DFT results

## AlB2-type HfB2 in P6/mmm
DFT (LDA) results
density of states within about 0.2 eV of the Fermi level: 0.104 states/eV per atom

## Ga₃N₂P in R3, No. 146
DFT-r2SCAN results
lattice constant a: 5.908 Å
lattice constant c: 16.79 Å
density: 5.266 g/cm³
mean distance to the nearest neighbour: 2.029 Å